When Ba2IrNbO6 (Fm-3m, cubic) is calculated with DFT (r2SCAN), the highest lattice vibrational frequency is 772 cm-1, the DOS-weighted average phonon frequency ω_av is 320 cm-1, the Debye temperature from the mean lattice vibrational frequency is 613 K, the width of the largest phonon bandgap is 99 cm-1, the zero-point energy correction is 59.5 meV atom⁻¹ and the specific heat at constant volume at 298 K is 0.304 J/(g K).
We ran DFT (r2SCAN) on chalcopyrite silver aluminum disulfide (I-42d, tetragonal) and found that its specific heat at constant volume at 298 K is 0.440 J/(g K).
When Hf3O8Zr (P-1, triclinic) is calculated with DFT (r2SCAN) (remark: without LO-TO splitting), the top zone-centre optical mode is 765 cm-1.
When BaAg2MgV2O8 (P-3) is calculated with DFT (r2SCAN), the pressure derivative of the highest mode frequency is 3.0 cm-1/GPa, the Grüneisen constant of the highest-frequency vibration is 0.32, the lowest mode Grüneisen constant from 50 cm-1 upwards is 0.32 and the B is 91 GPa.
We ran DFT (r2SCAN) on F12Np2Sr (I4/mcm, tetragonal) and found that its one-dimensional rms displacement of Sr atoms at 298 K is 0.099 Å, its one-dimensional rms displacement of Np atoms at 298 K is 0.097 Å and its one-dimensional rms displacement of F atoms at 298 K is 0.146 Å.
When Ag2GeSeTe2 (Cmc2_1, orthorhombic) is calculated with r2SCAN + spin-orbit coupling (remark: The undoped crystal's own electrons and holes change the coefficient by 10 μV/K or more up to 10¹⁸ per cm³ at 300 K, up to 10¹⁹ at 600 K and up to 10²⁰ at 900 K, and the second set's often at heavier doping and lower temperature too. Those values, of which some even have their sign reversed, hang on the gap, and on giving electrons and holes the same relaxation time. r2SCAN usually makes a gap too narrow. HSE06 gives these bands a gap of 0.53 eV), the undoped electrical conductivity over relaxation time along the a axis at room temperature is 0.046 ×10¹⁸ per Ω m s, the undoped electrical conductivity over relaxation time along the a axis at 600 K is 0.50 ×10¹⁸ per Ω m s, the undoped electrical conductivity over relaxation time along the a axis at 900 K is 1.3 ×10¹⁸ per Ω m s, the σ_bb/τ at zero doping and T = 300 K is 0.045 ×10¹⁸ per Ω m s, the σ_bb/τ at zero doping and T = 600 K is 0.51 ×10¹⁸ per Ω m s and the σ_bb/τ at zero doping and T = 900 K is 1.5 ×10¹⁸ per Ω m s.
When B2NiO6Si (R-3, rhombohedral) (T = 300 K) is calculated with r2SCAN+U, the lattice component of thermal conductivity (κ_l) is 24 W/(m K), the monoisotopic lattice thermal conductivity is 24 W/(m K), the lattice thermal conductivity at a grain size of 100 nm is 14 W/(m K), the phononic thermal diffusivity is 8.2 mm²/s, the isochoric heat capacity Cv is 2.88 MJ/(m³ K) and the anharmonic phonon line width in % of frequency (heat-capacity-weighted average) is 0.76.
We ran hybrid DFT (HSE06) on TlCoCl3 (thallium cobalt trichloride) (P6_3/mmc, hexagonal) and found that its ε_∞ is 3.71, its index of refraction (n) is 1.93, its optical birefringence is 0.025, its sub-bandgap reflectance is 0.100 and its electronic polarisability is 14.0 Å³ per formula unit.
When As2Ca2OSr2 (I4/mmm, tetragonal) is calculated with HSE06 + spin-orbit coupling, the Seebeck coefficient at zero doping and 900 K with 1/τ(E) ∝ DOS(E) is -852 μV K⁻¹.
When CeHf3O8 (P-1, triclinic) (T = 300 K) is calculated with DFT (r2SCAN), the lattice component of thermal conductivity (κ_l) is 3.3 W/(m K), the monoisotopic lattice thermal conductivity is 3.3 W/(m K), the lattice thermal conductivity at a grain size of 100 nm is 2.7 W/(m K), the phononic thermal diffusivity is 1.3 mm²/s, the isochoric heat capacity Cv is 2.64 MJ/(m³ K) and the anharmonic phonon line width in % of frequency (heat-capacity-weighted average) is 2.8.
When PdS2O7 (palladium(II) disulfate) (P2_1/c, monoclinic) is calculated with DFT (r2SCAN), the F_vib(50 K) is 94 meV atom⁻¹, the F_vib(100 K) is 92 meV atom⁻¹, the F_vib(200 K) is 83 meV atom⁻¹, the F_vib(298 K) is 67 meV atom⁻¹, the F_vib(600 K) is -12 meV atom⁻¹ and the F_vib(1000 K) is -167 meV atom⁻¹.
When SrAu2F12 (strontium hexafluoroaurate) (P-4m2, tetragonal) is calculated with r2SCAN and r2SCAN+rVV10, the refractive index for light polarized perpendicular to the c axis is 1.570 and the index of refraction for c-polarized light is 1.581.
When Ca2CdTeO6 (P21/c) is calculated with DFT (r2SCAN), the RMS atomic displacement (Ca, a axis, 298 K) is 0.087 Å, the square root of the b-axis mean-square displacement of Ca at 298 K is 0.080 Å, the rms thermal displacement of Ca atoms parallel to c at 298 K is 0.095 Å, the RMS atomic displacement (Cd, a axis, 298 K) is 0.081 Å, the square root of the b-axis mean-square displacement of Cd at 298 K is 0.074 Å and the rms thermal displacement of Cd atoms parallel to c at 298 K is 0.077 Å.
When Ba2MgReN4 (P21/m) (at 600 K) is calculated with DFT (r2SCAN) (remark: metallic, and in good metals electrons carry most of the heat; the lattice part leaves out scattering by electrons, so may be too high), the κ_L along a is 2.0 W/(m K), the b-axis lattice thermal conductivity is 2.7 W/(m K) and the c-axis phonon thermal conductivity k_ph is 2.3 W/(m K).
When B3LaNiO7 (Cmme, orthorhombic) is calculated with r2SCAN+U, the RMS atomic displacement (La, a axis, 298 K) is 0.061 Å, the square root of the b-axis mean-square displacement of La at 298 K is 0.066 Å, the rms thermal displacement of La atoms parallel to c at 298 K is 0.069 Å, the RMS atomic displacement (Ni, a axis, 298 K) is 0.066 Å, the square root of the b-axis mean-square displacement of Ni at 298 K is 0.054 Å and the rms thermal displacement of Ni atoms parallel to c at 298 K is 0.054 Å.
We ran r2SCAN+U on FeMg2NbO6 (R3, rhombohedral) (T = 600 K) and found that its median mean free path of heat-carrying phonons is 19 nm, its median speed of heat-carrying phonons is 4.2 km/s and its τ_median of heat-conducting phonons is 3.4 ps.